DFT results

We ran ωB97M-V/SMD//B3LYP-D4 with no outer waters on aqueous [Ti(OH)4(H2O)2] (distorted octahedral, singlet) and found that its lowest Ti–OH WBI is 0.77, its maximum Ti–OH Wiberg bond index is 0.96, its WBI_min(Ti–OH2) is 0.17 and its maximum Ti–OH₂ Wiberg bond index is 0.22.